Simulation summary

We ran transition-state theory on r2SCAN+rVV10 on the reaction O-H* + HfCl4 → O-HfCl3* + HCl at a full inhibitor layer of 1,2,4-triazole (bound by triazole + OH* → C2H2N3* + H2O; 3.4 per nm²), less one molecule per cell, on non-crystalline SiO<sub>2</sub> with 4.1 surface OH groups per square nanometer (at a gas pressure of 10 Pa, in a 1.45 nm² simulation cell) (remark: not checked against measurements; one patch of a glass that a learned potential made; the slab has a lower form; with estimated vibrations) and found that its activation energy for reaction out of the adsorbed state from the Arrhenius equation at 250 °C is 0.77 eV, its lg(A/s⁻¹) for the forward reaction of the adsorbed reactant, T = 250 °C is 13.1, its lg(k/s⁻¹) for the reaction starting from the adsorbed state, 250 °C is 5.7, its common logarithm of the rate coefficient for the reverse process (per second) at 250 °C is 6.3, its Arrhenius activation energy for desorption of the gaseous product at 250 °C is 0.37 eV and its log10(A<sub>des</sub> / s⁻¹) for the gaseous product at 250 °C is 15.6.
We ran transition-state theory on optB88-vdW//r2SCAN+rVV10 on the reaction O-[C6H15Si]* + MoCl5 → O-MoCl4* + [C6H15Si]Cl at a full inhibitor layer of butyl(dimethylamino)dimethylsilane (bound by SiMe2(nBu)(NMe2) + H* → SiC6H15* + C2H7N; 2.7 per nm²) on amorphous Al2O3 with 7.2 OH per nm² (1.11 nm² cell, gas at 10 Pa) (remark: not checked against measurements; an unconfirmed saddle; one patch of a glass that a learned potential made; the slab has a lower form; with estimated vibrations) and found that its activation energy for reaction out of the adsorbed state from the Arrhenius equation at 400 °C is 1.85 eV, its lg(k/s⁻¹) for the reaction starting from the adsorbed state, 400 °C is -3.5, its common logarithm of the rate coefficient for the reverse process (per second) at 400 °C is 3.7 and its log10 of the fraction of impinging molecules that react at 400 °C is -15.0.
When the reaction HfCl4 → HfCl3* + Cl* at a full inhibitor layer of iodoethane (bound by EtI → C2H4* + I* + ½ H2; 2.5 per nm²) on clean (0001) surface of ruthenium (at a gas pressure of 10 Pa, in a 1.57 nm² simulation cell) is calculated with transition-state theory on rev-vdW-DF2//r2SCAN+rVV10 (remark: not checked against measurements; an unconfirmed saddle; the inhibitors move aside, over an unknown barrier; with estimated vibrations), the activation energy for reaction out of the adsorbed state from the Arrhenius equation at 250 °C is 0.90 eV, the lg(k/s⁻¹) for the reaction starting from the adsorbed state, 250 °C is 4.4, the common logarithm of the rate coefficient for the reverse process (per second) at 250 °C is 3.3 and the log10(forward TOF / s⁻¹) at 250 °C, without the back reaction is -6.5.
We ran transition-state theory on r2SCAN+rVV10 on the reaction MoO2Cl2 → MoO2Cl* + Cl* at a full inhibitor layer of diethyl sulfide (bound by Et2S → C2H5S* + C2H5*; 2.2 per nm²), less one molecule per cell, on clean TiN(100) (at a gas pressure of 10 Pa, in a 1.78 nm² simulation cell) (remark: not checked against measurements; from a constrained structure, not a true saddle; with estimated vibrations) and found that its activation energy for reaction out of the adsorbed state from the Arrhenius equation at 400 °C is 1.30 eV, its lg(A/s⁻¹) for the forward reaction of the adsorbed reactant, T = 400 °C is 13.2, its lg(k/s⁻¹) for the reaction starting from the adsorbed state, 400 °C is 3.5, its common logarithm of the rate coefficient for the reverse process (per second) at 400 °C is 7.5 and its log10(forward TOF / s⁻¹) at 400 °C, without the back reaction is 3.4.
When the reaction aniline → NHPh* + H* (by N-H scission, on the surface's metal atoms) on (2×1)-O/W(110) with 1/2 ML of O at 3-fold sites (at a gas pressure of 10 Pa, in a 1.13 nm² simulation cell) is calculated with transition-state theory on rev-vdW-DF2//r2SCAN+rVV10 (remark: this method missed its lab check on sticking probabilities; with estimated vibrations), the activation energy for reaction out of the adsorbed state from the Arrhenius equation at 250 °C is 0.92 eV, the lg(k/s⁻¹) for the reaction starting from the adsorbed state, 250 °C is 4.0, the common logarithm of the rate coefficient for the reverse process (per second) at 250 °C is -1.0 and the log10 of the fraction of impinging molecules that react at 250 °C is -3.9.
We ran transition-state theory on HSE06-D3(BJ)//r2SCAN+rVV10 on the reaction O-H* + Ru(EtCp)2 → O-Ru(EtCp)* + EtCpH (Ru(EtCp)2 = bis(ethylcyclopentadienyl)ruthenium) at a full inhibitor layer of (dimethylamino)trimethylsilane (bound by SiMe3(NMe2) + H* → SiC3H9* + C2H7N; 2.0 per nm²), less one molecule per cell, on β-Si3N4(0001) with 6.0 OH and 6.0 NH per nm² (1.50 nm² cell, gas at 10 Pa) (remark: not checked against measurements; from a constrained structure, not a true saddle; the slab has a lower form; with estimated vibrations) and found that its activation energy for reaction out of the adsorbed state from the Arrhenius equation at 250 °C is 1.41 eV, its lg(k/s⁻¹) for the reaction starting from the adsorbed state, 250 °C is -0.4 and its log10 of the fraction of impinging molecules that react at 250 °C is -16.0.
We ran transition-state theory on rev-vdW-DF2//r2SCAN+rVV10 on the reaction O-H* + Ru(dmpd)2 → O-Ru(dmpd)* + Hdmpd (Ru(dmpd)2 = bis(2,4-dimethylpentadienyl)ruthenium) on non-crystalline HfO<sub>2</sub> with 6.7 surface OH groups per square nanometer (at a gas pressure of 10 Pa, in a 1.19 nm² simulation cell) (remark: this method missed its lab check on sticking probabilities; an approximate top, which may be no true saddle; one patch of a glass that a learned potential made; the saddle may be that of another motion) and found that its activation energy for reaction out of the adsorbed state from the Arrhenius equation at 250 °C is 1.42 eV, its lg(k/s⁻¹) for the reaction starting from the adsorbed state, 250 °C is -1.1, its common logarithm of the rate coefficient for the reverse process (per second) at 250 °C is 9.3 and its log10 of the fraction of impinging molecules that react at 250 °C is -8.6.